DFT results

Calculations on C2H2* → CHC* + H* on Co(0001) with harmonic transition-state theory on optB88-vdW//rev-vdW-DF2 (remark: the same calculation in rev-vdW-DF2 missed its lab check on barriers) yield a log10 of the rate constant of the forward reaction in s⁻¹ at 200 °C of 4.3, a log10 of the rate constant of the forward reaction in s⁻¹ at 300 °C of 5.9, a log10 of the rate constant of the forward reaction in s⁻¹ at 400 °C of 7.1, a log10(k_rev/s⁻¹) at 300 °C, per site at unit coverages of 7.5 and a log10 γ at 300 °C, γ = reaction probability per gas-surface collision of 0.0. Calculations on the Ti_Ni substitutional defect at the coincidence interface between NiAl(110) and O-terminated SiO2(0001) (α-quartz) (1.74 nm² of interface per solute atom, surface cell ratio 15:8, relative rotation 30°, residual SiO2 strain 2.9% / 0.8%) with RPBE (remark: not checked against measurements; an idealized interface, with no sites tried inside the SiO2; the partner has distorted) yield a lowest segregation energy, referenced to a substitutional site in bulk NiAl (negative values favour segregation) of -2.67 eV. With transition-state theory on HSE06-D3(BJ)//r2SCAN+rVV10, we obtain for H2 adsorbed on a-TiO2 (4.1 OH/nm²) bearing O-MoCl4* from O-H* + MoCl5 → O-MoCl4* + HCl (cell footprint 1.46 nm²) (remark: not checked against measurements; one patch of a glass that a learned potential made) an Arrhenius Ea for molecular desorption at 250 °C of 0.02 eV, a lg(k_des/s⁻¹), molecular desorption, T = 150 °C of 12.9, a lg(k_des/s⁻¹), molecular desorption, T = 250 °C of 13.0, a lg(k_des/s⁻¹), molecular desorption, T = 350 °C of 13.0 and a lg(k_des/s⁻¹), molecular desorption, T = 450 °C of 13.0. Calculations on antipolar orthorhombic (Pbca) HfO2 with Sn on 6.25% of the cation sites (stress-free, one quasi-random Hf30Sn2O64 cell) with HSE06 on r2SCAN+rVV10 geometries (remark: not checked against measurements) yield an energy above the polar orthorhombic phase (Pca2_1) of -11.1 meV per formula unit.